Simulation summary

Si2CGe [Pmm2], -2.25% strain applied along the [010] axis / PBEsol (remark: doubtful: the k-mesh, or the interpolation on it, may be too coarse) / strain energy E_s: 3.214 meV per atom / applied uniaxial stress (σ > 0 for tension): -2.724 GPa
hcp Fe [P6_3/mmc], biaxial ε_∥ = +1.5%, (11-20) plane / EAM (force field) / strain energy E_s: 1.069 meV per atom / avg. in-plane stress (+ = tension): 0.991 GPa